* ordered Mg0.75Cd0.125Zn0.125O (P4/mmm), hole transport: r²SCAN + SOC absolute Seebeck coefficient S(T = 600 K) at doping level N = 1e+18 cm⁻³ 575 μV K⁻¹, absolute Seebeck coefficient S(T = 600 K) at doping level N = 1e+19 cm⁻³ 377 μV K⁻¹, absolute Seebeck coefficient S(T = 600 K) at doping level N = 1e+20 cm⁻³ 179 μV K⁻¹, absolute Seebeck coefficient S(T = 600 K) at doping level N = 1e+21 cm⁻³ 29 μV K⁻¹
* HfNBr (Pmmn), electrons: HSE06 + SOC absolute Seebeck coefficient S(T = 600 K) at doping level N = 1e+18 cm⁻³ -554 μV K⁻¹, absolute Seebeck coefficient S(T = 600 K) at doping level N = 1e+19 cm⁻³ -356 μV K⁻¹, absolute Seebeck coefficient S(T = 600 K) at doping level N = 1e+20 cm⁻³ -160 μV K⁻¹, absolute Seebeck coefficient S(T = 600 K) at doping level N = 1e+21 cm⁻³ -24 μV K⁻¹
* ordered MgTe0.5S0.5 (I-42d), hole transport: r²SCAN + SOC absolute Seebeck coefficient S(T = 600 K) at doping level N = 1e+18 cm⁻³ 770 μV K⁻¹, absolute Seebeck coefficient S(T = 600 K) at doping level N = 1e+19 cm⁻³ 572 μV K⁻¹, absolute Seebeck coefficient S(T = 600 K) at doping level N = 1e+20 cm⁻³ 375 μV K⁻¹, absolute Seebeck coefficient S(T = 600 K) at doping level N = 1e+21 cm⁻³ 188 μV K⁻¹
* Y2Ti2O5Se2 (I4/mmm), electron carriers: HSE06 + SOC absolute Seebeck coefficient S(T = 600 K) at doping level N = 1e+18 cm⁻³ -625 μV K⁻¹, absolute Seebeck coefficient S(T = 600 K) at doping level N = 1e+19 cm⁻³ -427 μV K⁻¹, absolute Seebeck coefficient S(T = 600 K) at doping level N = 1e+20 cm⁻³ -230 μV K⁻¹, absolute Seebeck coefficient S(T = 600 K) at doping level N = 1e+21 cm⁻³ -57 μV K⁻¹
* Bi2WO6 (Cmc21), electrons: HSE06 + SOC absolute Seebeck coefficient S(T = 600 K) at doping level N = 1e+18 cm⁻³ -598 μV K⁻¹, absolute Seebeck coefficient S(T = 600 K) at doping level N = 1e+19 cm⁻³ -400 μV K⁻¹, absolute Seebeck coefficient S(T = 600 K) at doping level N = 1e+20 cm⁻³ -205 μV K⁻¹, absolute Seebeck coefficient S(T = 600 K) at doping level N = 1e+21 cm⁻³ -58 μV K⁻¹
* ThReB4 (Cmmm), hole transport: HSE06 + SOC absolute Seebeck coefficient S(T = 600 K) at doping level N = 1e+18 cm⁻³ -8 μV K⁻¹, absolute Seebeck coefficient S(T = 600 K) at doping level N = 1e+19 cm⁻³ -8 μV K⁻¹, absolute Seebeck coefficient S(T = 600 K) at doping level N = 1e+20 cm⁻³ -9 μV K⁻¹, absolute Seebeck coefficient S(T = 600 K) at doping level N = 1e+21 cm⁻³ -10 μV K⁻¹
* BiSeI (Pnma), holes: r²SCAN + SOC (remark: The undoped crystal's own electrons and holes change the coefficient by 10 μV/K or more up to 10¹⁸ per cm³ at 900 K, and the second set's often at heavier doping and lower temperature too. Those values hang on the gap, and on giving electrons and holes the same relaxation time. r2SCAN usually makes a gap too narrow. HSE06 gives these bands a gap of 1.39 eV) absolute Seebeck coefficient S(T = 600 K) at doping level N = 1e+18 cm⁻³ 701 μV K⁻¹, absolute Seebeck coefficient S(T = 600 K) at doping level N = 1e+19 cm⁻³ 503 μV K⁻¹, absolute Seebeck coefficient S(T = 600 K) at doping level N = 1e+20 cm⁻³ 307 μV K⁻¹, absolute Seebeck coefficient S(T = 600 K) at doping level N = 1e+21 cm⁻³ 131 μV K⁻¹
* ordered Hf0.5Ti0.5O2 (Cmmm), hole transport: r²SCAN + SOC absolute Seebeck coefficient S(T = 600 K) at doping level N = 1e+18 cm⁻³ 672 μV K⁻¹, absolute Seebeck coefficient S(T = 600 K) at doping level N = 1e+19 cm⁻³ 474 μV K⁻¹, absolute Seebeck coefficient S(T = 600 K) at doping level N = 1e+20 cm⁻³ 278 μV K⁻¹, absolute Seebeck coefficient S(T = 600 K) at doping level N = 1e+21 cm⁻³ 109 μV K⁻¹
* HgCd3Se4 (P-43m), holes: HSE06 + SOC absolute Seebeck coefficient S(T = 600 K) at doping level N = 1e+18 cm⁻³ 593 μV K⁻¹, absolute Seebeck coefficient S(T = 600 K) at doping level N = 1e+19 cm⁻³ 396 μV K⁻¹, absolute Seebeck coefficient S(T = 600 K) at doping level N = 1e+20 cm⁻³ 210 μV K⁻¹, absolute Seebeck coefficient S(T = 600 K) at doping level N = 1e+21 cm⁻³ 86 μV K⁻¹
* CaAgP3O9 (P-1), electron carriers: HSE06 + SOC absolute Seebeck coefficient S(T = 600 K) at doping level N = 1e+18 cm⁻³ -519 μV K⁻¹, absolute Seebeck coefficient S(T = 600 K) at doping level N = 1e+19 cm⁻³ -322 μV K⁻¹, absolute Seebeck coefficient S(T = 600 K) at doping level N = 1e+20 cm⁻³ -143 μV K⁻¹, absolute Seebeck coefficient S(T = 600 K) at doping level N = 1e+21 cm⁻³ -33 μV K⁻¹
* Ca3P2 (C2/m), hole transport: HSE06 + SOC absolute Seebeck coefficient S(T = 600 K) at doping level N = 1e+18 cm⁻³ 674 μV K⁻¹, absolute Seebeck coefficient S(T = 600 K) at doping level N = 1e+19 cm⁻³ 476 μV K⁻¹, absolute Seebeck coefficient S(T = 600 K) at doping level N = 1e+20 cm⁻³ 279 μV K⁻¹, absolute Seebeck coefficient S(T = 600 K) at doping level N = 1e+21 cm⁻³ 94 μV K⁻¹
* SrP (P-62m), electrons: r²SCAN + SOC (remark: The undoped crystal's own electrons and holes change the coefficient by 10 μV/K or more up to 10¹⁸ per cm³ at 900 K, and the second set's often at heavier doping and lower temperature too. Those values hang on the gap, and on giving electrons and holes the same relaxation time. r2SCAN usually makes a gap too narrow. HSE06 gives these bands a gap of 1.12 eV) absolute Seebeck coefficient S(T = 600 K) at doping level N = 1e+18 cm⁻³ -525 μV K⁻¹, absolute Seebeck coefficient S(T = 600 K) at doping level N = 1e+19 cm⁻³ -332 μV K⁻¹, absolute Seebeck coefficient S(T = 600 K) at doping level N = 1e+20 cm⁻³ -164 μV K⁻¹, absolute Seebeck coefficient S(T = 600 K) at doping level N = 1e+21 cm⁻³ -90 μV K⁻¹
* ScPtP (Pnma), hole transport: r²SCAN + SOC (remark: The undoped crystal's own electrons and holes change the coefficient by 10 μV/K or more up to 10²⁰ per cm³ at 300 K, up to 10²¹ at 600 K and up to 10²¹ at 900 K, and the second set's often at heavier doping and lower temperature too. Those values, of which some even have their sign reversed, hang on the overlap, and on giving electrons and holes the same relaxation time. r2SCAN can close a real gap. HSE06 gives these bands no gap) absolute Seebeck coefficient S(T = 600 K) at doping level N = 1e+18 cm⁻³ -10 μV K⁻¹, absolute Seebeck coefficient S(T = 600 K) at doping level N = 1e+19 cm⁻³ -9 μV K⁻¹, absolute Seebeck coefficient S(T = 600 K) at doping level N = 1e+20 cm⁻³ 3 μV K⁻¹, absolute Seebeck coefficient S(T = 600 K) at doping level N = 1e+21 cm⁻³ 54 μV K⁻¹
* LaMoN3 (C2/c), electron carriers: HSE06 + SOC absolute Seebeck coefficient S(T = 600 K) at doping level N = 1e+18 cm⁻³ -734 μV K⁻¹, absolute Seebeck coefficient S(T = 600 K) at doping level N = 1e+19 cm⁻³ -536 μV K⁻¹, absolute Seebeck coefficient S(T = 600 K) at doping level N = 1e+20 cm⁻³ -338 μV K⁻¹, absolute Seebeck coefficient S(T = 600 K) at doping level N = 1e+21 cm⁻³ -146 μV K⁻¹
* orthorhombic V2O5 (Pmmn), electron carriers: r²SCAN + SOC absolute Seebeck coefficient S(T = 600 K) at doping level N = 1e+18 cm⁻³ -731 μV K⁻¹, absolute Seebeck coefficient S(T = 600 K) at doping level N = 1e+19 cm⁻³ -532 μV K⁻¹, absolute Seebeck coefficient S(T = 600 K) at doping level N = 1e+20 cm⁻³ -336 μV K⁻¹, absolute Seebeck coefficient S(T = 600 K) at doping level N = 1e+21 cm⁻³ -154 μV K⁻¹
* LiB13C2 (Imma), electrons: r²SCAN + SOC absolute Seebeck coefficient S(T = 600 K) at doping level N = 1e+18 cm⁻³ -667 μV K⁻¹, absolute Seebeck coefficient S(T = 600 K) at doping level N = 1e+19 cm⁻³ -469 μV K⁻¹, absolute Seebeck coefficient S(T = 600 K) at doping level N = 1e+20 cm⁻³ -276 μV K⁻¹, absolute Seebeck coefficient S(T = 600 K) at doping level N = 1e+21 cm⁻³ -116 μV K⁻¹